At the DFT (PBE) level, the Pd-Ga compound Pd3Ga [I4/mmm, #139] shows a mean atomic volume of 15.1 Å^3/atom.
At the DFT (r2SCAN) level, LiEuH3 [Pm-3m] shows a ρ of 5.22 g cm⁻³, a cohesive energy of 2.76 eV atom⁻¹ and a N(EF) of 0.04 per eV per atom.
According to DFT (PBE), KTlLu2O4 (potassium thallium lutetium oxide) [R-3m, #166] has a ρ of 8.45 g cm⁻³, a decomposition energy (negative if stable) of 49 meV atom⁻¹ and a cohesive energy of 5.49 eV atom⁻¹.
At the DFT (r2SCAN) level, Hf3W2Ge3C [P63/mcm] shows an enthalpy of formation of -0.58 eV atom⁻¹.
According to hybrid DFT (HSE06), Cs2BaW2O8 (cesium barium tungsten oxide) [R-3m, #166] has a calculated energy band gap of 6.51 eV.
According to r2SCAN+rVV10, BaSc2ZrS6 (barium scandium zirconium sulfide) [P312, #149] has an enthalpy of formation of -2.16 eV atom⁻¹.
According to DFT (r2SCAN), K6O(CO3)2 [R-3, #148] has a ρ of 2.37 g cm⁻³, a decomposition energy (negative if stable) of 44 meV atom⁻¹ and a cohesive energy of 4.40 eV atom⁻¹.
At the r2SCAN+U+rVV10 level, Ag7V2O2Br9 [Immm, #71] shows a maximum atomic magnetic moment μ_max of 1.64 μ_B, a saturation magnetisation μ_0M_s of 0.00 T, a magnitude of the spin polarization at the Fermi level of 0.0 % and an energy advantage of parallel spin alignment over the best alternative arrangement of -8 meV per magnetic atom.